DFT results

| Compound | Symmetry | Functional | Result |
|---|---|---|---|
| Ba2SrTeO6 | C2/m | r2SCAN | calculated density 6.12 g/cm3; E<sub>compound</sub> − E<sub>competing</sub> phases -45 meV/atom; crystal binding energy relative to isolated atoms 5.08 eV atom⁻¹ |
| Cr2 F6 K1 | No. 225 | r2SCAN | calculated density 3.41 g/cm3; E<sub>compound</sub> − E<sub>competing</sub> phases 17 meV/atom; crystal binding energy relative to isolated atoms 4.46 eV atom⁻¹; total DOS at the Fermi energy 0.25 per eV per atom |
| B2 F1 O4 Sc1 | No. 38 | r2SCAN | calculated density 2.79 g/cm3; E<sub>compound</sub> − E<sub>competing</sub> phases 71 meV/atom; crystal binding energy relative to isolated atoms 6.65 eV atom⁻¹ |
| Co3 Mg1 Si1 Y1 | No. 146 | r2SCAN | calculated density 5.97 g/cm3; crystal binding energy relative to isolated atoms 4.36 eV atom⁻¹; total DOS at the Fermi energy 0.566 per eV per atom |
| CaTa2O6 | Pnma | r2SCAN | calculated density 7.41 g/cm3; E<sub>compound</sub> − E<sub>competing</sub> phases -29 meV/atom; crystal binding energy relative to isolated atoms 7.18 eV atom⁻¹ |
| KLaMn2O6 | P4/mmm | r2SCAN | calculated density 5.80 g/cm3; crystal binding energy relative to isolated atoms 5.31 eV atom⁻¹ |
| Bi2 Co2 Cs1 | No. 139 | r2SCAN | calculated density 8.27 g/cm3; E<sub>compound</sub> − E<sub>competing</sub> phases 329 meV/atom; crystal binding energy relative to isolated atoms 2.83 eV atom⁻¹; total DOS at the Fermi energy 0.58 per eV per atom |
| La5NiGa4 | P-1 | r2SCAN | calculated density 6.35 g/cm3; E<sub>compound</sub> − E<sub>competing</sub> phases 36 meV/atom; crystal binding energy relative to isolated atoms 4.14 eV atom⁻¹; total DOS at the Fermi energy 0.68 per eV per atom |